At the r2SCAN level, a neutral platinum-site vacancy (V(Pt)) (site 2 of 4) in ordered PtSe1.5Te0.5 (space group P3m1, no. 156) (36-atom supercell, elemental reference states) (remark: doubtful: it includes the strain energy of another functional's geometry) shows a defect formation energy of 2.22 eV.
At the r2SCAN level, a neutral titanium-site vacancy (V(Ti)) (site 1 of 2) in Cr2Ti2NbN5 (space group I4mm, no. 107) (50-atom supercell, elemental reference states) (remark: not the ground state) shows a defect formation energy of 3.26 eV.
At the LDA level, a neutral aluminum-site vacancy (V(Al)) (site 5 of 5) in InAl5Sb6 (space group Pm, no. 6) (24-atom supercell, elemental reference states) (remark: doubtful) shows a defect formation energy of 2.53 eV.
At the optB88-vdW level, a neutral calcium-site vacancy (V(Ca)) (next to 7 Au, 4 Ca and 5 Si) in Ca4Au5Si3 (space group Cm, no. 8) (36-atom supercell, elemental reference states) (remark: doubtful: it includes the strain energy of another functional's geometry) shows a defect formation energy of 2.80 eV.
At the r2SCAN level, the neutral vacancy (V(Au)) in Au (space group R-3m, no. 166) (27-atom supercell, elemental reference states) (remark: doubtful: it includes the strain energy of another functional's geometry) shows a defect formation energy of 0.28 eV. As measured, Au (Fm-3m) has a vacancy formation energy of 0.98 eV (extrapolated to zero specimen radius, quenching).
At the r²SCAN+rVV10 level, neutral palladium on the nickel site (Pd(Ni)) in SrPdNiZn (space group R3m, no. 160) (32-atom supercell, elemental reference states) shows a defect formation energy of -0.92 eV.
At the PBEsol level, neutral interstitial nitrogen (N(i)) in Zr4N3 (space group I4/mmm, no. 139) (35-atom host supercell, N-rich regime) shows a defect formation energy of -4.06 eV.
According to r2SCAN, neutral cobalt on the germanium site (Co(Ge)) (site 1 of 4) in Co3NiGe8 (space group C2, no. 5) (36-atom supercell, elemental reference states) has a defect formation energy of 0.86 eV.
At the r2SCAN level, a neutral cobalt-site vacancy (V(Co)) (site 2 of 5) in Mn2FeCo5B4 (space group Cm, no. 8) (36-atom supercell, elemental reference states) (remark: doubtful) shows a defect formation energy of 2.04 eV.
According to r2SCAN, a neutral palladium-site vacancy (V(Pd)) in CoPdGe4 (space group R-3m, no. 166) (24-atom supercell, elemental reference states) has a defect formation energy of 1.80 eV.
According to vdW-DF-C09, a neutral niobium-site vacancy (V(Nb)) in ZnNbF6 (space group R-3, no. 148) (32-atom supercell, elemental reference states) (remark: doubtful: it includes the strain energy of another functional's geometry) has a defect formation energy of 7.97 eV.
According to PBEsol, a neutral Pt-on-Pd antisite in Fe12PtPd3 (space group Im-3m) (32-atom cell, from the pure elements) has a defect formation energy of -0.57 eV.